Crystal, Method, Remark, Result
"Pt (100)/BaZrO₃ (100) interface, coincidence cell 2", r²SCAN+rVV10, this method failed a lab check: work of separation, work of separation W_sep 1.65 J/m2
ZnTe (110)/tetragonal GeO₂ (110) interface, r²SCAN+rVV10, -, work of separation W_sep 0.877 J/m2; shortest film–substrate distance 2.03 angstrom; interface dipole barrier -0.861 eV
"BaO (100)/RbH (100) interface, coincidence cell 2", r²SCAN+rVV10, -, work of separation W_sep 0.222 J/m2; shortest film–substrate distance 3.15 angstrom; interface dipole barrier 0.327 eV
Ta₂O₅ (100)/Te (101̄0) interface, r²SCAN+rVV10, -, work of separation W_sep 0.298 J/m2; shortest film–substrate distance 2.84 angstrom; interface dipole barrier 0.300 eV
C2/m CuAl(10-1) on P63mc AlN(10-10), r²SCAN+rVV10, this method failed a lab check: work of separation, work of separation W_sep 1.99 J/m2
HfS₂ (0001)/rhombohedral Al₂O₃ (0001) interface, r²SCAN+rVV10, -, work of separation W_sep 0.442 J/m2; shortest film–substrate distance 2.63 angstrom; interface dipole barrier -0.290 eV
Pm-3m PbTiO3(110) on R-3m RbLaO2(10-14), r²SCAN+rVV10, -, work of separation W_sep 0.942 J/m2; shortest film–substrate distance 2.23 angstrom; interface dipole barrier 1.74 eV
R-3m RbNdSe2(0001) on Cmcm Al2TiO5(011), r²SCAN+rVV10, -, work of separation W_sep 0.212 J/m2; shortest film–substrate distance 3.00 angstrom; interface dipole barrier -1.70 eV
hexagonal Si₃N₄ (101̄0)/SiGe (110) interface, r²SCAN+rVV10, -, work of separation W_sep 2.69 J/m2; shortest film–substrate distance 1.75 angstrom; interface dipole barrier -0.442 eV
CaSO₄ (100)/tetragonal ZrO₂ (101) interface, r²SCAN+rVV10, -, work of separation W_sep 1.06 J/m2; shortest film–substrate distance 2.18 angstrom; interface dipole barrier 0.0698 eV
Pnma NaMgF3(010) on I4/mcm Ba3SiO5(110), r²SCAN+rVV10, -, work of separation W_sep 1.39 J/m2; shortest film–substrate distance 1.95 angstrom; interface dipole barrier 0.749 eV
"Fm-3m NaCl(100) on Cmcm AgCuS(110), fit 2", r²SCAN+rVV10, -, work of separation W_sep 0.456 J/m2; shortest film–substrate distance 2.34 angstrom; interface dipole barrier -0.847 eV